DFT (PBEsol) gives a Li2GeO3(100) slab in Cmc21 (9.6 Å thick film) a CBM depth below vacuum of 2.46 eV.